DFT results

When AlGa2 (I4/mmm) is calculated with WC (remark: doubtful: it includes the strain energy of another functional's geometry), the ΔHf is 0.02 eV per atom.
When V5Ru4Ni (P4/mmm) is calculated with PET-OMat-S (machine-learned potential), the ΔHf is -0.19 eV per atom.